DFT results

crystal  space group  method  remark  result
AlLi3Sb2  I-42d  DFT (r2SCAN)  -  incompressibility 36 GPa
B2O4Sr  P21/c  derived from a search for surface states (r²SCAN)  may differ on a face or cut of like energy  semi-local surface gap normalised to the bulk value, Eg,surf/Eg,bulk 81 %